Computed values

compound & space group & system & theory & remark & result \\
\hline
MgPbSnSe3 (magnesium lead tin selenide) & P3m1 & - & PBEsol & - & V/N 25.2 Å³ per atom \\
Ti-Co-Ag compound Ti8Co3Ag & P4/mmm & Cu substitutional on Ag, 1 in 4 & PBEsol & - & unit-cell edge length a 2.943 Å; length of lattice vector c 19.92 Å; average nearest-neighbor distance at the 12-coordinate dopant site 2.849 Å; per-atom volume change ΔV/V0 -0.704 % \\
CaFe2Al3 & Cmcm & neutral Al vacancy (7-fold site), 24-atom cell & PBEsol & - & density of states within about 0.4 eV of the Fermi energy 0.730 states/eV per atom; electron spin polarization in an energy window around EF -23.81 %; net μ_spin per cell 10.78 μB; largest single-site spin moment (m_max) 1.686 μB \\
Zr5Se4 & I4/m & (110) surface, 7.3 Å film & r²SCAN+SOC & - & vacuum work function 3.47 eV \\
Cd5SSe4 & I-4 & neutral Cu interstitial, 30-atom cell & r²SCAN & - & largest displacement of a host atom 0.122 Å \\
K2TiBr4I2 & C2/m & - & PBEsol & - & formation energy -1.49 eV per atom \\
In6SSe8 & Cm & neutral In-site vacancy (site 2 of 6), 45-atom cell & r²SCAN+D3(BJ) & - & largest displacement of a host atom 1.264 Å \\
Mn3Ga2Al & Cmmm & - & PBEsol & without LO-TO splitting & top zone-centre optical mode 338 cm-1 \\